First-principles data

| Compound | Symmetry | Case | Method | Result | lab value |
|---|---|---|---|---|---|
| cubic double perovskite Sr2MnTeO6 | - | - | PBE with spin-orbit coupling, self-consistent | self-consistent anisotropy constant K in PBE -0.22 MJ/m³; self-consistent anisotropy energy per magnetic atom in PBE -0.177 meV | - |
| rhombohedral lutetium oxide chloride | R-3m | - | DFT (r2SCAN) | electronic permittivity by r2SCAN 3.52 | - |
| orthorhombic BiCuS2 | Pnma | - | r²SCAN+D4 | density 6.46 g/cm³; energy above competing phases -4 meV/atom | density 6.393 g/cm³ (emplectite, calculated from cell, X-ray) |
| MgPd2In | Fm-3m | - | DFT-PBE | density 8.55 g/cm³; energy above competing phases -49 meV/atom; cohesive energy 3.47 eV/atom; states at Fermi level 0.38 per eV per atom | - |
| monoclinic Hg2Si2O5 | C2 | - | r²SCANh | magnetic moment 0.00 μB per atom | - |
| orthorhombic boron fluoride oxide | Pca21 | orbitals: B F O | r²SCAN+D4 | share of O p at the top of a free layer's filled states 83 %; share of B s at the bottom of a free layer's empty states 40 %; share of B p at the bottom of a free layer's empty states 3 %; share of F s at the bottom of a free layer's empty states 4 %; share of F p at the bottom of a free layer's empty states 2 %; share of O s at the bottom of a free layer's empty states 10 % | - |
| Ba2Fe4Cr2O11 | R32 | - | r²SCAN+U | calculated band gap 2.52 eV | - |
| orthorhombic LuMn4GeP | Pmn21 | - | DFT (r2SCAN) | volume 15.2 Å³ per atom | - |